Simulation summary

Task: estimate the revPBE+D3(BJ) result for Ag2ClBr [R-3m, #166] (+3% biaxial strain in the (0001) plane).
Answer: volume 22 Å³/atom

Task: estimate the DFT-PBE result for Ge4Se3S [Pm-3m, #221].
Answer: shear modulus (Hill average) 45.52 GPa, Young's modulus (Hill average) 108.6 GPa, elastic constant C11 160.9 GPa, elastic constant C12 8.09 GPa, elastic constant C44 31.73 GPa and Poisson's ratio (Hill average) 0.193

Task: estimate the PET-MAD-S 1.6 (machine-learned potential) result for PbSiGe2 [Pmm2, #25] (+0.8% uniaxial strain along [100]).
Answer: volume 27 Å³/atom

Task: estimate the DFT (LDA) result for Al2B3As5 [R3m, #160].
Answer: calculated band gap 0.4 eV

Q: What does r2SCAN+rVV10 give for m-HfO2 (remark: doubtful: it includes the strain energy of another functional's geometry)?
A: The energy of formation is -4.0 eV/atom.
Measurements on it find a formation enthalpy of -1144.7 kJ/mol (monoclinic, 298 K).

Task: estimate the AM05 result for HfSnS4 [Cmmm, #65].
Answer: calculated band gap 0.0 eV

Task: estimate the MACE-MPA-0+D3(BJ) (machine-learned potential) result for HfZr2SiO8 [P-4m2, #115] (remark: without LO-TO splitting).
Answer: top optical phonon 717 cm-1

Task: estimate the GW (G₀W₀@LDA) result for ScAlN2 [P3m1, #156].
Answer: calculated band gap 4.1 eV

Task: estimate the DFT-PBEsol result for PdPtTe2 [Pmmm, #47] (+1.5% uniaxial strain along [001]) (remark: doubtful).
Answer: lattice constant c 6.873 Å

Task: estimate the DFT (LDA) result for Li2CuO2 [C2/c] (-1.5% uniaxial strain along [100]).
Answer: energy relative to the unstrained cell 0.968 meV/atom

Task: estimate the PW91 result for Pt2Si [P6_3/mmc, #194].
Answer: density of states within about 0.2 eV of the Fermi level 0.407 states/eV per atom

Q: What does DFT-PBE give for Mg6VMn6 [C222]?
A: The net moment is 0.2 μB/atom.